Simulation summary

We ran GGA-PBEsol on Ti<sub>2</sub>TaMo<sub>3</sub> (space group P3m1) (remark: without LO-TO splitting) and found that its ω<sub>max</sub>(Γ) is 279 1/cm.

When K<sub>2</sub>CdAsH (space group P2<sub>1</sub>/m) is calculated with OFR2, the calculated largest spacing between adjacent energy levels near the Fermi level is 1.239 eV and the calculated E<sub>gap</sub> (HOMO-LUMO) is 1.239 eV.

When Ga substituting for Ge (next to 1 Ge, 3 Hf and 5 Mo) in Hf2Mo3Ge4 (space group P21/c) (1 in 16) is calculated with GGA-PBEsol, the near-Fermi-level density of states (DOS, window half-width ≈ 0.4 eV) is 0.611 states/eV per atom.

We ran r2SCAN+SOC on the (100) LaRu<sub>2</sub>GeSi surface (space group I4mm) (film 6.3 angstroms in thickness) and found that its near-Fermi-level density of states (DOS, window half-width ≈ 0.2 eV) is 0.677 states/eV per atom.

We ran r²SCAN on the neutral Li<sub>i</sub> defect in Lu<sub>6</sub>RuO<sub>12</sub> (space group R-3) (38-atom supercell) and found that its near-Fermi-level density of states (DOS, window half-width ≈ 0.4 eV) is 0.367 states/eV per atom, its spin polarization near the Fermi level is 41.75 %, its net magnetic moment of the simulation cell (spin only) is 5.007 μB and its largest single-site spin moment (m<sub>max</sub>) is 1.746 μB.

When Zr<sub>2</sub>TiS<sub>4</sub>Se<sub>2</sub> (space group Cm) is calculated with r2SCAN+D3(BJ) (remark: doubtful), the conduction-band effective mass is 0.70 m_0.

We ran HSE on the Bi<sub>Pt</sub> defect in L12 PtCu<sub>3</sub> (substituted fraction x = 1/8) and found that its near-Fermi-level density of states (DOS, window half-width ≈ 0.4 eV) is 0.203 states/eV per atom.

Measurements on Cu2HgSiTe4 (I-42m) find a = 6.092, c = 11.831 Å (tetragonal). We ran r²SCAN on stannite Cu<sub>2</sub>HgSiTe<sub>4</sub> (space group I-42m) and found that its unit-cell edge length a is 6.156 Å and its lattice constant c is 11.83 Å.